First-principles data

r2SCAN predicts that MnNi14Al (space group P4/mmm) has a states at the Fermi level of 1.13 per eV per atom. r2SCAN predicts that IrY6Si2 (space group P-62m, hexagonal) has a states at the Fermi level of 0.55 per eV per atom.